Calculations on the gas-phase oxidative addition MoCp(CO)(NO) + H2O → MoHCp(OH)(CO)(NO) with ωB97X-D3(BJ) yield a q$_{Hirshfeld}$(Mo) in the product of 0.50 e.

Calculations on the gas-phase ion-pair formation e⁻ + SiH2(NCMe) → SiH(NCMe)⁺ + H⁻ + e⁻ (NCMe: acetonitrile) with PBE0-D3(BJ)//ωB97X-D3(BJ) (remark: not checked against measurements) yield a thermodynamic threshold energy at 0 K of 8.75 eV.

Calculations on the breaking of the Ge-Si bond in a cluster model of SiGe, Ge(SiH$_{3}$)(OH)$_{2}$-SiH$_{3}$, on reaction with HF$_{2}$⁻ in the aqueous phase (2 additional explicit water molecules, 1 M etchant, associative mechanism) with LC-ωPBE-D3(BJ)/SMD//B3LYP-D4 (remark: this method missed its lab check) yield a G(reactant complex) − G(separated reactants) at 25 °C of 18.4 kJ mol⁻¹, a ΔG‡(TS1) relative to separated reactants (Ge–F formation + 3 H transfers, 25 °C) of 59.5 kJ mol⁻¹, a relative Gibbs energy of the intermediate adduct (25 °C, separated reactants taken as zero) of 42.6 kJ mol⁻¹, a ΔG(TS2, Ge–Si cleavage + 2 H transfers) vs. separated reactants at 25 °C of 149.5 kJ mol⁻¹ and a ΔG(separated reactants → product complex) at 25 °C of -19.2 kJ mol⁻¹.

With optB88-vdW//rev-vdW-DF2, we obtain for the elementary step CH$_{2}$C(C)CH* + O* → CHC(C)CH* + OH* on Mo(111) (remark: not checked against measurements) a ΔE$_{r}$ (each adsorbed species calculated separately) of 0.48 eV.

With r2SCAN on HSE06 geometries, we obtain for B on Al's site in wurtzite AlN (P63mc) (charge +1, spin 1/2, about Cs symmetry, nucleus: N with 1 B at 1.53 Å and 3 Al at 1.95 to 1.99 Å, 3.18 Å from the atom with the most spin) a ¹⁴N NQCC of -1.28 MHz and a Voronoi spin population of the atom of 0.021 electrons.

Calculations on the CHCHC* → C$_{2}$H$_{2}$* + C* reaction on aluminum-terminated θ-CuAl$_{2}$(001) with r2SCAN+rVV10//rev-vdW-DF2 (remark: not checked against measurements) yield a ΔE$_{r}$ (each adsorbed species calculated separately) of 0.41 eV.

With DFT (PBEsol), we obtain for an adsorbed Zn monomer on graphene (remark: the same calculation in r2SCAN+rVV10 missed its lab check on barriers) an adatom migration barrier for hopping in the most favourable direction of 0.007 eV.

Calculations on Ta$_{\mathrm{i}}$ in monoclinic hafnium oxide (No. 14) (total spin moment of 1 μB in the +4 charge state and 0 μB in the +3 charge state) with hybrid DFT (HSE06) (remark: the spin is unsure; an unsure charge correction) yield a generalised configuration coordinate offset ΔQ between the +4 and +3 charge states of 1.85 amu^½ Å and a maximum ionic displacement between the +4 and +3 charge states of 0.09 angstrom.

With optB88-vdW//rev-vdW-DF2, we obtain for the reaction SiO* → O* + Si* on Mo/Si-terminated tetragonal MoSi2(110) (remark: not checked against measurements) a ΔE$_{r}$ (each adsorbed species calculated separately) of -0.44 eV.

Calculations on gaseous Sc(vinyl)Cl2 (name: dichloro(vinyl)scandium) with binary-encounter-Bethe (BEB) theory on Hartree-Fock orbitals with an ωB97M-V threshold (remark: not checked against measurements; Hartree-Fock's electronic state may differ from DFT's) yield a 12 eV total electron ionisation (EI) cross-section of 0.275 Å², a 15 eV total electron ionisation (EI) cross-section of 2.15 Å², a 20 eV total electron ionisation (EI) cross-section of 5.55 Å², a 30 eV total electron ionisation (EI) cross-section of 9.97 Å², a 50 eV total electron ionisation (EI) cross-section of 13.4 Å² and a 70 eV total electron ionisation (EI) cross-section of 14.1 Å².

Calculations on a free-standing ZrO$_{2}$ slab (parent phase: polar orthorhombic Pca21, orientation: (101), cation layers: 8) (1 HCl added per 37 Å² cell on each of the two surfaces, polar c axis, (+) and (−) faces those of the as-cut slab) with r2SCAN+rVV10 (remark: not checked against measurements; the film left that phase as it relaxed, and what it became depends on the search; sensitive to the arrangement of H; the k-mesh can miss a band edge) yield an IP of the P+ surface of 7.77 eV, an IP (P⁻ surface) of 6.98 eV, an electron affinity (EA) on the face with positive polarisation charge of 3.60 eV, an EA (negative polar face) of 2.81 eV and a computed VBM–CBM gap (counting any surface states) of 4.17 eV.

Calculations on Pbcn HfO$_{2}$ with Si on 3.12% of cation sites and uncompensated O vacancies on 3.12% of O sites (fully relaxed, single Hf$_{31}$SiO$_{62}$ SQS) with DFT (PBEsol) (remark: not checked against measurements) yield a smallest pseudocubic lattice constant of 4.905 angstrom, a second-longest pseudocubic lattice parameter of 5.167 angstrom and a longest pseudocubic lattice constant of 5.692 angstrom.

With r2SCAN+rVV10//PBE0-D3(BJ), we obtain for the gas-phase reaction CH2C(OH)CHCO → CH2CCCO + H2O (remark: the same calculation in ωB97M-V missed its lab check on main-group barriers) an activation enthalpy at 298 K (one step) of 241.2 kJ mol⁻¹.

Calculations on Si-doped wurtzite Al$_{0.75}$Sc$_{0.25}$N with Si on 12.5% of cation sites and charge-compensating vacancies on 4.17% of cation sites (fully relaxed, one Al$_{28}$Sc$_{12}$Si$_{6}$N$_{48}$ SQS, uniform switching through the layered hexagonal (P6_3/mmc) structure) with r2SCAN+rVV10 yield a volume per cation site (TS) of 21.11 Å^3, a saddle-point c/a ratio of 1.276 and a computed VBM–CBM gap (at the transition state) of 2.44 eV.

Calculations on the aqueous cleavage of the Si-O bond of SiF2-O in the ring SiF2O(SiH2O)4 (a cluster model of SiO2) by F⁻ (3 additional explicit water molecules, 1 M etchant, associative mechanism) with ωB97M-V/SMD//B3LYP-D4 (remark: this method missed its lab check) yield an in vacuo electronic energy contribution to the free energy of activation at 25 °C of 111.5 kJ mol⁻¹, an implicit solvation term in ΔG‡ (25 °C) of -65.4 kJ mol⁻¹, a ZPE correction to the activation free energy at 25 °C of -7.5 kJ mol⁻¹, a thermal enthalpy contribution to the Gibbs free energy of activation at 25 °C of -8.3 kJ mol⁻¹ and an entropic contribution (−TΔS‡) to the Gibbs free energy of activation at 25 °C of 17.5 kJ mol⁻¹.

With PBEsol ΔSCF on r2SCAN+rVV10 geometries, we obtain for a surface Ir atom (bonded to 9 Ir, and to N of the adsorbate; 0.1 Å above the adsorbate-free surface's top heavy atom) beside intact adsorbed aniline on clean Ir(111) (surface coverage 0.98 nm⁻²) (remark: its lab check passed, but had no case like this) an Ir 4f7/2 BE (vs. E$_{F}$, one-point calibration to experiment) of 60.65 eV and a ΔBE(Ir 4f7/2) vs. the substrate peak of -0.16 eV.

Calculations on the band of the O-H stretch of OH bonded to two Al (the higher in wavenumber of 2 such; 2 modes per cell) at the reacting site before the step O-H* + Hf(OMe)4 → O-Hf(OMe)3* + MeOH on hydroxylated α-Al2O3(0001), with 15.3 bridging OH per nm² (1.4 nm² cell) with DFT (PBEsol) yield a mean length of the bonds involved in the stretch of 0.968 angstrom.

With r2SCAN-D4//ωB97X-D3(BJ), we obtain for the gas-phase dissociation Al(C5Me5)Me2 → AlMe2 + C5Me5 (remark: not checked against measurements) a BDE(0 K) of 3.02 eV.

Calculations on rutile-structured TiO$_{2}$ with Ti-site co-substitution of 1 In and 1 Ta per 8-f.u. supercell (lowest-energy config. found, stress = 0, SG Cm, ideal rutile axes, a ≤ b) with DFT (LDA) (remark: not checked against measurements; functionals give different space groups; the cell is polar, so this may be a frozen ferroelectric's response; undoped rutile TiO2 comes out much too soft; includes local shifts around the defects) yield an ionic polarization calculated from formal charges of 4.0 μC/cm2.

With PBEsol on r2SCAN+rVV10 geometries, we obtain for perovskite-structured NdScO$_{3}$ (Pnma (No. 62), unstressed, pseudo-cubic axes ordered a ≤ b ≤ c) (remark: this method missed its lab check) an ε$_{∞}$,aa of 4.81, a bb component of the electronic dielectric tensor of 5.04 and a cc component of the high-frequency dielectric tensor ε$_{∞}$ of 5.04.

Calculations on CH$_{2}$CHCCH$_{2}$_ads on rhodium (111) with rev-vdW-DF2 yield a smallest bond length between C of the adsorbate and Rh of the surface of 2.01 angstrom, an internal C-H bond length of the adsorbate of 1.10 angstrom and a longest C-C bond length in the adsorbate of 1.47 angstrom.

With PBEsol ΔSCF on r2SCAN+rVV10 geometries, we obtain for a C atom (in a molecule with no bond to the surface; bonded to H, 2 C and Ru; one of 5 alike) of intact adsorbed (2,4-dimethylpentadienyl)(ethylcyclopentadienyl)ruthenium on a-SiO$_{2}$ with OH coverage of 4.1 nm⁻² (surface coverage 0.69 nm⁻²) (remark: not checked against measurements; one small patch, and a learned potential made the glass; the surface is metastable, as it has a lower form) a core-level C 1s binding-energy shift (relative to C bonded to H, 2 C and Ru in gaseous Ru(EtCp)(dmpd), 1.43, 1.43 and 2.22 Å from its heavy neighbours) of 0.05 eV.

With HSE06 (partly with r2SCAN force constants) + T-matrix and Boltzmann transport, we obtain for Zr on C's site in 3C-SiC (F-43m) (neutral, Zr relaxed off the site, like an interstitial beside a vacancy, 1e20 defects/cm³) (remark: the same calculation in r2SCAN missed its lab check; may not be converged in the phonon mesh; from a small supercell, whose images affect the defect strongly) a LTC at 300 K with a 20 nm boundary MFP of 25.6 W/(m·K), a LTC at 300 K with a 100 nm boundary MFP of 47.1 W/(m·K) and a LTC at 300 K with a 1000 nm boundary MFP of 67.4 W/(m·K).

With r2SCAN+rVV10, we obtain for an inhibitor layer of bis(dimethylamino)dimethylsilane (bound by SiMe2(NMe2)2 → SiC4H12N* + C2H6N*) on bare TiN(100) (1.78 nm² cell, 0.6 molecules per nm²) an average Si-N distance in the surface bonds of 1.73 angstrom, an average N-Ti distance in the surface bonds of 2.34 angstrom, an average Bader charge on each molecule's largest adsorbed fragment of 0.75 e and a change in surface dipole moment per simulation cell from the uninhibited surface (positive when its positive end faces outward) of 0.24 e Å.